Computed values

Task: estimate the hybrid DFT (HSE06) result for Ir4Hg3Si in I4/mmm, #139.
Answer: density of states within about 0.2 eV of the Fermi level 0.376 states/eV per atom

Task: estimate the hybrid DFT (HSE06) result for Hf3ZrBi2As2 in P3m1, #156.
Answer: formation energy -0.8 eV per atom

Task: estimate the PET-OMat-S (machine-learned potential) result for Co2CuAl in P4/mmm, #123.
Answer: elastic constant C44 115.7 GPa, Poisson's ratio (Hill average) 0.317, longitudinal speed of sound in a polycrystal 5.760 km/s, transverse speed of sound in a polycrystal 2.980 km/s and elastic Debye temperature 439.0 K

Task: estimate the rev-vdW-DF2 result for W3TaS2Se4Te2 in P3m1.
Answer: volume 21 Å³ per atom